{"formula": "WSi2/Ga2AsSb(001) Schottky junction", "xc": "r2SCAN with HSE06 band edges", "remark": "this method failed a lab check: a barrier's change between two contacts on one III–V crystal; this method failed a lab check: a barrier's change between two nitrides or other such compounds on Si or Ge", "E_c − E_F at the interface [eV]": 0.11, "E_F − E_v at the interface [eV]": 0.30}